DFT results

compound  space group  system  theory  remark  result
β-Ga$_2$O$_3$  #12  As-for-Ga substitution, Ga_oct site, charge state +2, n$_{def}$ = 1 × 10²⁰ cm⁻³, scattering by free carriers not included  r2SCAN + T-matrix and Boltzmann transport  this method missed its lab check on dopants that give free carriers  mean phonon-defect scattering rate from the mass change alone (1.5 THz) 0.0025 ns⁻¹; mean phonon-defect scattering rate from the mass change alone (2 THz) 0.0095 ns⁻¹; mean phonon-defect scattering rate from the mass change alone (3 THz) 0.054 ns⁻¹; mean phonon-defect scattering rate from the mass change alone (4 THz) 0.44 ns⁻¹; mean phonon-defect scattering rate from the mass change alone (6 THz) 0.47 ns⁻¹
3C-SiC  F-43m  Ga on Si's site, charge -1, no free-carrier scattering, 1e20 defects/cm³  HSE06 (partly with r2SCAN force constants) + T-matrix and Boltzmann transport  the same calculation in r2SCAN missed its lab check on dopants that give free carriers  mean phonon-defect scattering rate from the mass change alone (2 THz) 0.16 ns⁻¹; mean phonon-defect scattering rate from the mass change alone (3 THz) 1.0 ns⁻¹; mean phonon-defect scattering rate from the mass change alone (4 THz) 4.7 ns⁻¹; mean phonon-defect scattering rate from the mass change alone (6 THz) 81 ns⁻¹; mean phonon-defect scattering rate from the mass change alone (8 THz) 120 ns⁻¹; mean phonon-defect scattering rate from the mass change alone (12 THz) 49 ns⁻¹
Si  -  W substitutional, neutral charge state, spin moment 2 μ$_B$, defect density 1×10²⁰ cm⁻³  PBEsol (partly with r2SCAN force constants) + T-matrix and Boltzmann transport  the same calculation in r2SCAN missed its lab check; leaves out scattering by the defect's spin or reorientation; from a small supercell, whose images affect the defect strongly  mean phonon-defect scattering rate from the mass change alone (1 THz) 1.4 ns⁻¹; mean phonon-defect scattering rate from the mass change alone (1.5 THz) 15 ns⁻¹; mean phonon-defect scattering rate from the mass change alone (2 THz) 250 ns⁻¹; mean phonon-defect scattering rate from the mass change alone (3 THz) 80 ns⁻¹; mean phonon-defect scattering rate from the mass change alone (4 THz) 50 ns⁻¹; mean phonon-defect scattering rate from the mass change alone (6 THz) 59 ns⁻¹
wurtzite ZnO  P63mc  Li on Zn's site, charge -1, no free-carrier scattering, 1e20 defects/cm³  PBEsol (partly with r2SCAN force constants) + T-matrix and Boltzmann transport  the same calculation in r2SCAN missed its lab check on dopants that give free carriers  mean phonon-defect scattering rate from the mass change alone (1.5 THz) 0.62 ns⁻¹; mean phonon-defect scattering rate from the mass change alone (2 THz) 1.8 ns⁻¹; mean phonon-defect scattering rate from the mass change alone (3 THz) 13 ns⁻¹; mean phonon-defect scattering rate from the mass change alone (4 THz) 36 ns⁻¹
zinc-blende InP  F-43m  O on P's site, neutral, 1 unpaired electron, 1e20 defects/cm³  HSE06 (partly with r2SCAN force constants) + T-matrix and Boltzmann transport  the same calculation in r2SCAN missed its lab check; leaves out scattering by the defect's spin or reorientation  mean phonon-defect scattering rate from the mass change alone (0.5 THz) 0.00076 ns⁻¹; mean phonon-defect scattering rate from the mass change alone (1 THz) 0.014 ns⁻¹; mean phonon-defect scattering rate from the mass change alone (1.5 THz) 0.11 ns⁻¹; mean phonon-defect scattering rate from the mass change alone (2 THz) 0.60 ns⁻¹; mean phonon-defect scattering rate from the mass change alone (3 THz) 0.54 ns⁻¹
sapphire (Al$_2$O$_3$)  -  Y-for-Al substitution, 1 × 10²⁰ neutral defects per cubic centimeter  r2SCAN + T-matrix and Boltzmann transport  this method missed its lab check  mean phonon-defect scattering rate from the mass change alone (2 THz) 0.46 ns⁻¹; mean phonon-defect scattering rate from the mass change alone (3 THz) 3.4 ns⁻¹; mean phonon-defect scattering rate from the mass change alone (4 THz) 20 ns⁻¹; mean phonon-defect scattering rate from the mass change alone (6 THz) 210 ns⁻¹; mean phonon-defect scattering rate from the mass change alone (8 THz) 85 ns⁻¹; mean phonon-defect scattering rate from the mass change alone (12 THz) 41 ns⁻¹
wurtzite GaN  P63mc  S on N's site, charge +1, no free-carrier scattering, 1e20 defects/cm³  PBEsol (partly with r2SCAN force constants) + T-matrix and Boltzmann transport  the same calculation in r2SCAN missed its lab check on dopants that give free carriers  mean phonon-defect scattering rate from the mass change alone (1 THz) 0.0032 ns⁻¹; mean phonon-defect scattering rate from the mass change alone (1.5 THz) 0.016 ns⁻¹; mean phonon-defect scattering rate from the mass change alone (2 THz) 0.053 ns⁻¹; mean phonon-defect scattering rate from the mass change alone (3 THz) 0.29 ns⁻¹; mean phonon-defect scattering rate from the mass change alone (4 THz) 1.4 ns⁻¹; mean phonon-defect scattering rate from the mass change alone (6 THz) 1.3 ns⁻¹
ZnInGaO$_4$  #160  Ge-for-In substitution, modeled as ordered, q = +1 defects at 1E20/cm³, no phonon scattering by electrons or holes  PBEsol (partly with r2SCAN force constants) + T-matrix and Boltzmann transport  the same calculation in r2SCAN missed its lab check on dopants that give free carriers; the real, disordered material conducts heat much less well  mean phonon-defect scattering rate from the mass change alone (0.5 THz) 0.0022 ns⁻¹; mean phonon-defect scattering rate from the mass change alone (1 THz) 0.034 ns⁻¹; mean phonon-defect scattering rate from the mass change alone (1.5 THz) 0.19 ns⁻¹; mean phonon-defect scattering rate from the mass change alone (2 THz) 0.48 ns⁻¹; mean phonon-defect scattering rate from the mass change alone (3 THz) 11 ns⁻¹; mean phonon-defect scattering rate from the mass change alone (4 THz) 12 ns⁻¹
AlSb  -  H-for-Sb substitution, charge state -2, off-site H (interstitial–vacancy-like), free-carrier scattering neglected, defect concentration 1×10²⁰ cm⁻³  HSE06 (partly with r2SCAN force constants) + T-matrix and Boltzmann transport  the same calculation in r2SCAN missed its lab check on dopants that give free carriers; from a small supercell, whose images affect the defect strongly; rough, as an atom is too loosely held to be harmonic  mean phonon-defect scattering rate from the mass change alone (0.5 THz) 0.057 ns⁻¹; mean phonon-defect scattering rate from the mass change alone (1 THz) 0.88 ns⁻¹; mean phonon-defect scattering rate from the mass change alone (1.5 THz) 4.7 ns⁻¹; mean phonon-defect scattering rate from the mass change alone (2 THz) 17 ns⁻¹; mean phonon-defect scattering rate from the mass change alone (3 THz) 73 ns⁻¹
bixbyite In$_2$O$_3$  #206  Cu-for-In substitution, S$_6$ site of the In sublattice, net charge +2, 1x10^20 defects per cm^3, ignoring scattering by free electrons and holes  r2SCAN + T-matrix and Boltzmann transport  this method missed its lab check on dopants that give free carriers; sensitive to a small gap between the defect's levels  mean phonon-defect scattering rate from the mass change alone (0.5 THz) 0.0031 ns⁻¹; mean phonon-defect scattering rate from the mass change alone (1 THz) 0.048 ns⁻¹; mean phonon-defect scattering rate from the mass change alone (1.5 THz) 0.24 ns⁻¹; mean phonon-defect scattering rate from the mass change alone (2 THz) 0.84 ns⁻¹; mean phonon-defect scattering rate from the mass change alone (3 THz) 8.7 ns⁻¹; mean phonon-defect scattering rate from the mass change alone (4 THz) 20 ns⁻¹
MgO  -  Ce-for-Mg substitution, charge state +2, free-carrier scattering neglected, defect concentration 1 × 10²⁰ cm⁻³  PBEsol (partly with r2SCAN force constants) + T-matrix and Boltzmann transport  the same calculation in r2SCAN missed its lab check on dopants that give free carriers  mean phonon-defect scattering rate from the mass change alone (2 THz) 4.3 ns⁻¹; mean phonon-defect scattering rate from the mass change alone (3 THz) 86 ns⁻¹; mean phonon-defect scattering rate from the mass change alone (4 THz) 400 ns⁻¹; mean phonon-defect scattering rate from the mass change alone (6 THz) 55 ns⁻¹; mean phonon-defect scattering rate from the mass change alone (8 THz) 26 ns⁻¹; mean phonon-defect scattering rate from the mass change alone (12 THz) 20 ns⁻¹
C  #227  Sc substitutional, charge state -1, free-carrier scattering neglected, defect concentration 1 × 10²⁰ cm⁻³  HSE06 (partly with r2SCAN force constants) + T-matrix and Boltzmann transport  the same calculation in r2SCAN missed its lab check on dopants that give free carriers; from a small supercell, whose images affect the defect strongly  mean phonon-defect scattering rate from the mass change alone (4 THz) 0.36 ns⁻¹; mean phonon-defect scattering rate from the mass change alone (6 THz) 2.4 ns⁻¹; mean phonon-defect scattering rate from the mass change alone (8 THz) 12 ns⁻¹; mean phonon-defect scattering rate from the mass change alone (12 THz) 240 ns⁻¹; mean phonon-defect scattering rate from the mass change alone (16 THz) 120 ns⁻¹; mean phonon-defect scattering rate from the mass change alone (24 THz) 71 ns⁻¹
wurtzite AlN  P63mc  K on Al's site, charge -2, no free-carrier scattering, 1e20 defects/cm³  r2SCAN + T-matrix and Boltzmann transport  this method missed its lab check on dopants that give free carriers  mean phonon-defect scattering rate from the mass change alone (2 THz) 0.024 ns⁻¹; mean phonon-defect scattering rate from the mass change alone (3 THz) 0.13 ns⁻¹; mean phonon-defect scattering rate from the mass change alone (4 THz) 0.49 ns⁻¹; mean phonon-defect scattering rate from the mass change alone (6 THz) 4.7 ns⁻¹; mean phonon-defect scattering rate from the mass change alone (8 THz) 20 ns⁻¹; mean phonon-defect scattering rate from the mass change alone (12 THz) 17 ns⁻¹
rutile SnO$_2$  -  Sc-for-Sn substitution, charge state -1, free-carrier scattering neglected, defect concentration 1 × 10²⁰ cm⁻³  r2SCAN + T-matrix and Boltzmann transport  this method missed its lab check on dopants that give free carriers  mean phonon-defect scattering rate from the mass change alone (1.5 THz) 0.29 ns⁻¹; mean phonon-defect scattering rate from the mass change alone (2 THz) 0.95 ns⁻¹; mean phonon-defect scattering rate from the mass change alone (3 THz) 5.7 ns⁻¹; mean phonon-defect scattering rate from the mass change alone (4 THz) 24 ns⁻¹; mean phonon-defect scattering rate from the mass change alone (6 THz) 50 ns⁻¹; mean phonon-defect scattering rate from the mass change alone (8 THz) 40 ns⁻¹
AlAs  -  Si-for-Al substitution, charge state +1, free-carrier scattering neglected, defect concentration 1 × 10²⁰ cm⁻³  PBEsol (partly with r2SCAN force constants) + T-matrix and Boltzmann transport  the same calculation in r2SCAN missed its lab check on dopants that give free carriers  mean phonon-defect scattering rate from the mass change alone (0.5 THz) 4.3e-06 ns⁻¹; mean phonon-defect scattering rate from the mass change alone (1 THz) 8e-05 ns⁻¹; mean phonon-defect scattering rate from the mass change alone (1.5 THz) 0.00054 ns⁻¹; mean phonon-defect scattering rate from the mass change alone (2 THz) 0.0033 ns⁻¹; mean phonon-defect scattering rate from the mass change alone (3 THz) 0.021 ns⁻¹; mean phonon-defect scattering rate from the mass change alone (4 THz) 0.019 ns⁻¹
zinc-blende GeSi  F-43m  Mg on Ge's site, ordered model, charge -2, no free-carrier scattering, 1e20 defects/cm³  PBEsol (partly with r2SCAN force constants) + T-matrix and Boltzmann transport  the same calculation in r2SCAN missed its lab check on dopants that give free carriers; the change in the bonds probably reaches beyond the atoms calculated; the real, disordered material conducts heat much less well  mean phonon-defect scattering rate from the mass change alone (0.5 THz) 0.0052 ns⁻¹; mean phonon-defect scattering rate from the mass change alone (1 THz) 0.085 ns⁻¹; mean phonon-defect scattering rate from the mass change alone (1.5 THz) 0.45 ns⁻¹; mean phonon-defect scattering rate from the mass change alone (2 THz) 1.9 ns⁻¹; mean phonon-defect scattering rate from the mass change alone (3 THz) 21 ns⁻¹; mean phonon-defect scattering rate from the mass change alone (4 THz) 51 ns⁻¹
InAs  -  P-for-As substitution, 1 × 10²⁰ neutral defects per cubic centimeter  PBEsol (partly with r2SCAN force constants) + T-matrix and Boltzmann transport  the same calculation in r2SCAN missed its lab check; the host's gap nearly or wholly closes in this functional  mean phonon-defect scattering rate from the mass change alone (0.5 THz) 0.011 ns⁻¹; mean phonon-defect scattering rate from the mass change alone (1 THz) 0.27 ns⁻¹; mean phonon-defect scattering rate from the mass change alone (1.5 THz) 4.2 ns⁻¹; mean phonon-defect scattering rate from the mass change alone (2 THz) 4.3 ns⁻¹
monoclinic HfO$_2$  -  Sn-for-Hf substitution, charge state -2, free-carrier scattering neglected, defect concentration 1 × 10²⁰ cm⁻³  HSE06 (partly with r2SCAN force constants) + T-matrix and Boltzmann transport  the same calculation in r2SCAN missed its lab check on dopants that give free carriers; the host's anharmonic force constants fit less well than usual  mean phonon-defect scattering rate from the mass change alone (1.5 THz) 0.13 ns⁻¹; mean phonon-defect scattering rate from the mass change alone (2 THz) 0.46 ns⁻¹; mean phonon-defect scattering rate from the mass change alone (3 THz) 3.5 ns⁻¹; mean phonon-defect scattering rate from the mass change alone (4 THz) 15 ns⁻¹; mean phonon-defect scattering rate from the mass change alone (6 THz) 23 ns⁻¹; mean phonon-defect scattering rate from the mass change alone (8 THz) 33 ns⁻¹
wurtzite BeO  P63mc  H on O's site, charge +1, no free-carrier scattering, 1e20 defects/cm³  HSE06 (partly with r2SCAN force constants) + T-matrix and Boltzmann transport  the same calculation in r2SCAN missed its lab check on dopants that give free carriers  mean phonon-defect scattering rate from the mass change alone (3 THz) 0.12 ns⁻¹; mean phonon-defect scattering rate from the mass change alone (4 THz) 0.35 ns⁻¹; mean phonon-defect scattering rate from the mass change alone (6 THz) 1.5 ns⁻¹; mean phonon-defect scattering rate from the mass change alone (8 THz) 4.2 ns⁻¹; mean phonon-defect scattering rate from the mass change alone (12 THz) 25 ns⁻¹; mean phonon-defect scattering rate from the mass change alone (16 THz) 48 ns⁻¹
beta-Si$_3$N$_4$  -  Sb-for-Si substitution, charge state +1, free-carrier scattering neglected, defect concentration 1 × 10²⁰ cm⁻³  HSE06 (partly with r2SCAN force constants) + T-matrix and Boltzmann transport  the same calculation in r2SCAN missed its lab check on dopants that give free carriers; this method makes the pure crystal's conductivity far too high  mean phonon-defect scattering rate from the mass change alone (2 THz) 1.9 ns⁻¹; mean phonon-defect scattering rate from the mass change alone (3 THz) 19 ns⁻¹; mean phonon-defect scattering rate from the mass change alone (4 THz) 76 ns⁻¹; mean phonon-defect scattering rate from the mass change alone (6 THz) 190 ns⁻¹; mean phonon-defect scattering rate from the mass change alone (8 THz) 89 ns⁻¹; mean phonon-defect scattering rate from the mass change alone (12 THz) 66 ns⁻¹
Ge  -  As substitutional, charge state +1, free-carrier scattering neglected, defect concentration 1 × 10²⁰ cm⁻³  PBEsol (partly with r2SCAN force constants) + T-matrix and Boltzmann transport  the same calculation in r2SCAN missed its lab check on dopants that give free carriers; the host's gap nearly or wholly closes in this functional  mean phonon-defect scattering rate from the mass change alone (0.5 THz) 1.4e-05 ns⁻¹; mean phonon-defect scattering rate from the mass change alone (1 THz) 0.00027 ns⁻¹; mean phonon-defect scattering rate from the mass change alone (1.5 THz) 0.0025 ns⁻¹; mean phonon-defect scattering rate from the mass change alone (2 THz) 0.021 ns⁻¹; mean phonon-defect scattering rate from the mass change alone (3 THz) 0.034 ns⁻¹; mean phonon-defect scattering rate from the mass change alone (4 THz) 0.0086 ns⁻¹
cubic BAs  -  F-for-As substitution, charge q = 0, with off-site relaxation of F, n$_{def}$ = 1×10²⁰ cm⁻³  HSE06 (partly with r2SCAN force constants) + T-matrix and Boltzmann transport  the same calculation in r2SCAN missed its lab check; from a small supercell, whose images affect the defect strongly  mean phonon-defect scattering rate from the mass change alone (1.5 THz) 0.11 ns⁻¹; mean phonon-defect scattering rate from the mass change alone (2 THz) 0.35 ns⁻¹; mean phonon-defect scattering rate from the mass change alone (3 THz) 1.7 ns⁻¹; mean phonon-defect scattering rate from the mass change alone (4 THz) 5.8 ns⁻¹; mean phonon-defect scattering rate from the mass change alone (6 THz) 35 ns⁻¹; mean phonon-defect scattering rate from the mass change alone (8 THz) 62 ns⁻¹
BN  #216  O-for-N substitution, charge state +1, free-carrier scattering neglected, defect concentration 1 × 10²⁰ cm⁻³  PBEsol (partly with r2SCAN force constants) + T-matrix and Boltzmann transport  the same calculation in r2SCAN missed its lab check on dopants that give free carriers  mean phonon-defect scattering rate from the mass change alone (3 THz) 0.00059 ns⁻¹; mean phonon-defect scattering rate from the mass change alone (4 THz) 0.0019 ns⁻¹; mean phonon-defect scattering rate from the mass change alone (6 THz) 0.011 ns⁻¹; mean phonon-defect scattering rate from the mass change alone (8 THz) 0.037 ns⁻¹; mean phonon-defect scattering rate from the mass change alone (12 THz) 0.27 ns⁻¹; mean phonon-defect scattering rate from the mass change alone (16 THz) 1.3 ns⁻¹